Computed values

2H-AlN, aluminum-site boron neighboring aluminum-site scandium, charge +1, spin 1/2, about Cs symmetry, nucleus: Al with 4 N at 1.87 to 1.93 Å, 1.93 Å from the atom with the most spin; DD-PBE0 on HSE06 geometries (remark: the isotropic part lacks core polarization); ²⁷Al isotropic hyperfine coupling constant -23.4 MHz; axial part b of the aluminum-27 hyperfine interaction (A∥ = A_iso + 2b) 1.13 MHz